Within r2SCAN+rVV10 with HSE06 band edges, Fddd RuAl2(111) on P63/m Si3N4(10-10) is found to have a valence offset (film less substrate) of 3.15 eV and a conduction offset (film less substrate) of -2.04 eV.
aragonite-type LaBO3(101) on monoclinic TaON(100) was studied in r2SCAN+rVV10 with HSE06 band edges, where its valence offset (film less substrate) equals -0.637 eV and its conduction offset (film less substrate) equals 3.02 eV.
AlCoTc in I4mm, tetragonal was studied in r²SCAN, where its formation energy equals -0.24 eV per atom.
the MAX-phase Zr2InN(0001)/tetragonal AgInS2(101) interface was studied in r2SCAN+rVV10 with HSE06 band edges (remark: this method failed a lab check: a barrier's change between two metals on one substrate), where its electron barrier equals 0.113 eV and its hole barrier equals 1.34 eV.
Within an estimate of the branch point (r2SCAN+rVV10), CaBaGeS4 in P2_1/m, monoclinic is found to have a height of the branch point above the valence-band top of 1.34 eV.
Within r2SCAN+rVV10 with HSE06 band edges, Fm-3m Cu(100) on R-3m LaCuO2(01-12), fit 2 (remark: this method failed a lab check: a barrier's change between two metals on one substrate) is found to have an electron barrier of 1.35 eV and a hole barrier of 2.47 eV.
Within r2SCAN+rVV10, a fcc Au(100)/antiperovskite Na3OCl(100) stack (remark: this method failed a lab check: work of separation) is found to have a work of separation of 1.14 J/m².
CuZrGeAs(112) surface in P4/nmm, tetragonal was studied in r²SCAN, where its surface energy equals 1.25 J/m².
a tetragonal Fe2B(101)/half-Heusler LiZnN(110) stack was studied in r2SCAN+rVV10, where its shortest distance across equals 1.87 Å and its interface dipole equals 1.19 eV.
the hexagonal Hf(0001)/hexagonal BeO(0001)A interface was studied in r2SCAN+rVV10 with HSE06 band edges (remark: this method failed a lab check: a barrier's change between two metals on one substrate), where its electron barrier equals 4.27 eV and its hole barrier equals 5.33 eV.
Within HSE06 with r2SCAN's spin-orbit shift, a vertical MoTeS/MoSTe heterostructure of monolayers (remark: unreliable, as it has next to no gap) is found to have a calculated lower sheet's gap of 1.49 eV and a calculated upper sheet's gap of 1.49 eV.
Within r2SCAN+rVV10, Fm-3m ZrN(100) on Pmc21 AlGaN2(010) [wurtzite (10-10)] (remark: this method failed a lab check: work of separation) is found to have a work of separation of 1.85 J/m².